{"formula": "LaThPbSb", "sg": "Pmm2", "xc": "PBEsol", "ΔHf [eV atom⁻¹]": -0.8}
{"formula": "KNi2Si2", "sg": "I4/mmm", "xc": "PBE", "ΔHf [eV atom⁻¹]": -0.2}
{"formula": "MgAs2O6", "sg": "P42/mnm", "xc": "r2SCAN", "ΔHf [eV atom⁻¹]": -1.7}
{"formula": "IrPt2B2", "sg": "P63/mmc", "xc": "r2SCAN", "ΔHf [eV atom⁻¹]": -0.2}
{"formula": "half-Heusler TiNiSb", "xc": "r2SCAN+rVV10", "ΔHf [eV atom⁻¹]": -0.6}
{"formula": "rock-salt ScSe", "sg": "Fm-3m", "xc": "r2SCAN+rVV10", "ΔHf [eV atom⁻¹]": -1.8}
{"formula": "Li3Sr3Si2P2", "sg": "R3m", "xc": "r2SCAN", "ΔHf [eV atom⁻¹]": -0.8}
{"formula": "K2NaMgH5", "sg": "P4/nmm", "xc": "r2SCAN", "ΔHf [eV atom⁻¹]": -0.3}
{"formula": "ScNi3Ru3P4", "sg": "Pm", "xc": "r2SCAN", "ΔHf [eV atom⁻¹]": -0.8}
{"formula": "Tl3GaS3", "sg": "P-1", "xc": "optB86b-vdW", "ΔHf [eV atom⁻¹]": -0.5}
{"formula": "CaAgSb", "sg": "Pnma", "xc": "PBE", "ΔHf [eV atom⁻¹]": -0.7}
{"formula": "CaCo2O4", "sg": "P21/m", "xc": "PBEsol", "ΔHf [eV atom⁻¹]": -1.7}
{"formula": "W4Re2B3", "sg": "I4/mcm", "xc": "r2SCAN", "ΔHf [eV atom⁻¹]": -0.2}
{"formula": "WOsB4", "sg": "P-6m2", "xc": "r2SCAN", "ΔHf [eV atom⁻¹]": -0.3}
{"formula": "Ba2LuTaO6", "sg": "Fm-3m", "xc": "r2SCAN", "ΔHf [eV atom⁻¹]": -3.5}
{"formula": "GdThCN", "sg": "P4/mmm", "xc": "r2SCAN", "ΔHf [eV atom⁻¹]": -1.1}